First-principles data

formula, space group, system, theory, result
ZrSi₂, #63, "migration of the Fe interstitial, axes c < a < b", RPBE on r2SCAN geometries, magnetic moment of Fe (at the transition state) 0.45 μB
Ti2N, P42/mnm, "Fe migration by the vacancy mechanism, on Ti's site, paired with a vacancy of Ti", r²SCAN, magnetic moment of Fe (in the lowest state) 2.47 μB; relaxation volume (in the lowest state) -6.6 Å³; shortest Fe-N distance (in the lowest state) 2.00 Å
NbSi₂, #180, Fe incorporated on the Nb sublattice, optB86b-vdW on r2SCAN geometries, magnetic moment of Fe 0 μB